compound & space group & case & method & remark & result \\
\hline
Cu2O & Pn-3m & Zn on Cu's site next to Zn on Cu's site, in its lowest form at each charge & HSE06 hybrid DFT & the pair may not be bound; the supercell may bias an open shell's anisotropy; not checked against measurements & Fermi level above EV at which the stable charge state changes between +2 and +1, for a hydrostatic volume change of -1.5% 0.718 eV; Fermi level above EV at which the stable charge state changes between +2 and +1, for a hydrostatic volume change of +1.5% 0.678 eV; ε(+2/+1) − E_VBM at -2% (001) biaxial strain, lowest-energy orientation 0.631 eV; ε(+2/+1) − E_VBM at +2% (001) biaxial strain, lowest-energy orientation 0.565 eV; (+2/+1) charge transition level above the VBM at -1% strain under uniaxial stress along [110], most favorable defect orientation 0.674 eV; (+2/+1) charge transition level above the VBM at +1% strain under uniaxial stress along [110], most favorable defect orientation 0.676 eV \\
rhombohedral LAO & R-3c, #167 & Ca at the La position, most stable configuration of each charge state & HSE06 hybrid DFT & rough, as the host's stress is far from linear; the supercell may bias an open shell's anisotropy; not checked against measurements & Fermi level above EV at which the stable charge state changes between 0 and -1, for a hydrostatic volume change of -1.5% 0.268 eV; Fermi level above EV at which the stable charge state changes between 0 and -1, for a hydrostatic volume change of +1.5% 0.275 eV; (0/-1) charge transition level above the VBM at +2% biaxial strain in the (001) plane 0.268 eV; (0/-1) charge transition level above the VBM at -1% strain under uniaxial stress along [100], most favorable defect orientation 0.194 eV; (0/-1) charge transition level above the VBM at +1% strain under uniaxial stress along [100], most favorable defect orientation 0.261 eV \\
4H-silicon carbide & - & vanadium at the Si position paired with F at the C position, most stable configuration of each charge state & HSE06 hybrid DFT & not checked against measurements & Fermi level above EV at which the stable charge state changes between 0 and -1, for a hydrostatic volume change of -1.5% 2.604 eV; Fermi level above EV at which the stable charge state changes between 0 and -1, for a hydrostatic volume change of +1.5% 2.577 eV; (0/-1) charge transition level above the VBM at -2% biaxial strain in the (001) plane 2.453 eV; (0/-1) charge transition level above the VBM at +2% biaxial strain in the (001) plane 2.593 eV; (0/-1) charge transition level above the VBM at -1% strain under uniaxial stress along [100], most favorable defect orientation 2.586 eV; (0/-1) charge transition level above the VBM at +1% strain under uniaxial stress along [100], most favorable defect orientation 2.576 eV \\
ferroelectric orthorhombic hafnia & - & Ta at the Hf position paired with Si at the Hf position, most stable configuration of each charge state & HSE06 hybrid DFT & its two charges lie on unlike sites or axes; not checked against measurements & Fermi level above EV at which the stable charge state changes between +1 and -1, for a hydrostatic volume change of -1.5% 4.885 eV; Fermi level above EV at which the stable charge state changes between +1 and -1, for a hydrostatic volume change of +1.5% 4.783 eV; (+1/-1) charge transition level above the VBM at +2% biaxial strain in the (001) plane 4.777 eV; ε(+1/-1) − E_VBM under [100] uniaxial stress at -1% strain 4.804 eV; ε(+1/-1) − E_VBM under [100] uniaxial stress at +1% strain 4.850 eV \\
carbon (C) & Fd-3m, #227 & Be on a lattice site paired with Al on a lattice site, most stable configuration of each charge state & HSE06 hybrid DFT & - & Fermi level above EV at which the stable charge state changes between 0 and -1, for a hydrostatic volume change of -1.5% 1.305 eV; Fermi level above EV at which the stable charge state changes between 0 and -1, for a hydrostatic volume change of +1.5% 1.263 eV; ε(0/-1) − E_VBM at -2% (001) biaxial strain, lowest-energy orientation 1.304 eV; ε(0/-1) − E_VBM at +2% (001) biaxial strain, lowest-energy orientation 1.066 eV; (0/-1) charge transition level above the VBM at -1% strain under uniaxial stress along [110], most favorable defect orientation 1.228 eV; (0/-1) charge transition level above the VBM at +1% strain under uniaxial stress along [110], most favorable defect orientation 1.241 eV \\
tetragonal germania & - & Cr at the Ge position, most stable configuration of each charge state & HSE06 hybrid DFT & the supercell may bias an open shell's anisotropy; not checked against measurements & Fermi level above EV at which the stable charge state changes between 0 and -1, for a hydrostatic volume change of -1.5% 1.639 eV; Fermi level above EV at which the stable charge state changes between 0 and -1, for a hydrostatic volume change of +1.5% 1.492 eV; (0/-1) charge transition level above the VBM at -2% biaxial strain in the (001) plane 1.718 eV; (0/-1) charge transition level above the VBM at +2% biaxial strain in the (001) plane 1.458 eV; ε(0/-1) − E_VBM under [100] uniaxial stress at -1% strain 1.589 eV; ε(0/-1) − E_VBM under [100] uniaxial stress at +1% strain 1.552 eV \\
HfZrO4 & Pc & Ga on Hf's site next to Y on Zr's site, an ordered alloy, in its lowest form at each charge & HSE06 hybrid DFT & the pair may not be bound; its two charges lie on unlike sites or axes; not checked against measurements & Fermi level above EV at which the stable charge state changes between 0 and -2, for a hydrostatic volume change of -1.5% 1.370 eV; Fermi level above EV at which the stable charge state changes between 0 and -2, for a hydrostatic volume change of +1.5% 1.406 eV; (0/-2) charge transition level above the VBM at -2% biaxial strain in the (001) plane 1.345 eV; (0/-2) charge transition level above the VBM at +2% biaxial strain in the (001) plane 1.399 eV; ε(0/-2) − E_VBM under [100] uniaxial stress at -1% strain 1.391 eV; ε(0/-2) − E_VBM under [100] uniaxial stress at +1% strain 1.381 eV \\
c-boron nitride & - & B-site vacancy paired with Si at the B position, most stable configuration of each charge state & HSE06 hybrid DFT & not checked against measurements & Fermi level above EV at which the stable charge state changes between 0 and -1, for a hydrostatic volume change of -1.5% 2.172 eV; Fermi level above EV at which the stable charge state changes between 0 and -1, for a hydrostatic volume change of +1.5% 2.136 eV; ε(0/-1) − E_VBM at -2% (001) biaxial strain, lowest-energy orientation 2.148 eV; ε(0/-1) − E_VBM at +2% (001) biaxial strain, lowest-energy orientation 1.953 eV; (0/-1) charge transition level above the VBM at -1% strain under uniaxial stress along [110], most favorable defect orientation 2.065 eV; (0/-1) charge transition level above the VBM at +1% strain under uniaxial stress along [110], most favorable defect orientation 2.096 eV \\